Al3B5N5P3 (space group Cm, monoclinic) | r2SCAN+D3(BJ)-ATM | average volume per atom 10.9 A^3/atom
MnTeMoO6, neutral Mo vacancy defect (VMo) in a sheet, 36-atom cell | HSE06 (remark: doubtful) | conduction band minimum below the vacuum level 4.87 eV
ordered PdSe0.75S1.25 (space group P3m1, trigonal) | HSE06+D3(BJ) | theoretical band gap Eg 0.00 eV
intermetallic MoPt (space group Pmma, orthorhombic), (1 1 0)-oriented surface, 7.0 Å film | PBEsol | mean NN distance 2.616 Å | slab thickness between the outermost nuclei 5.615 Å | shortest nearest-neighbor distance 2.587 Å
In4Al3P4As3 (space group Cm, monoclinic), Ge incorporated on the P sublattice (GeP) (site 3 of 4), 1 in 12 | r2SCAN+rVV10 (remark: doubtful) | net magnetic moment of the simulation cell (spin only) 0.182 Bohr magnetons | largest on-site spin moment 0.019 Bohr magnetons
intermetallic TiNbMo5 (space group Fmm2, orthorhombic), Cr incorporated on the Mo sublattice (CrMo) (site 4 of 5), 5% Cr | HLE17 | density of states within about 0.4 eV of the Fermi energy 0.952 states/eV per atom
intermetallic Mg4AuCu (space group I422, tetragonal), Ag incorporated on the Cu sublattice (AgCu), 1 in 4 | r2SCAN+rVV10 | substitution energy -0.07 eV
LN-type zinc metastannate, Sc incorporated on the Sn sublattice (ScSn), 1 in 8 | r2SCAN+D3(BJ) | substitution energy -2.89 eV
ZrCuSiAs (space group P4/nmm, tetragonal) | HSE06 | theoretical band gap Eg 0.00 eV
ScPt2Si (space group Cmcm), (110) surface, 3.4 Å film | PBEsol (remark: doubtful) | density of states within about 0.2 eV of the Fermi energy 0.443 states/eV per atom
intermetallic HfAuIn (space group P-6m2, hexagonal), (11-20)-oriented surface, 7.0 Å film | r2SCAN+rVV10 | electron work function 4.47 eV
intermetallic VWPd4 (space group P4/mmm, tetragonal) | PET-OMAD-S (machine-learned potential) | bulk modulus 210 GPa